compound	system	functional	remark	result
amorphous In-Ga-Zn oxide (In:Ga:Zn = 1:2:1)	O atom (of a hydroxyl; neighbours Ga at 1.85 Å (which has 4 O), In at 2.11 Å (6 O); H at 1.003 Å; 1.0 Å from the defect) at interstitial H (charge +1; as a hydroxyl; nearest metals Ga at 2.5 Å, Ga at 2.5 Å, In at 2.6 Å, Ga at 2.9 Å and Ga at 3.3 Å), 1 eV broadening, energy scale calibrated to ZnO's measured peak	LAK with a full core hole on r2SCAN geometries	not checked against measurements; a learned potential made the glass	O K-edge σ_abs at peak 1 of 3 0.69 Mb; σ_abs at O K-edge peak 2 of 3 1.84 Mb; σ_peak (O K-edge XAS, peak 3 of 3) 0.48 Mb
amorphous InGaZnO4	In atom (with a share of the trapped electrons; neighbours O at 2.13, 2.15, 2.21, 2.40 and 2.43 Å; nearest metal In at 2.84 Å; 3.62 Å from the defect) at interstitial H (charge -1; as a hydroxyl; nearest metals Zn at 2.4 Å, Zn at 2.5 Å, In at 2.6 Å, Zn at 3.0 Å and Ga at 3.4 Å)	HSE06 on r2SCAN geometries	such values missed their lab check, which had only other elements; a learned potential made the glass; metals trap two of the electrons, and in HSE06 such forms are almost never as stable as charge +1	quadrupole coupling constant C_Q of ¹¹⁵In 202 MHz; ηQ 0.49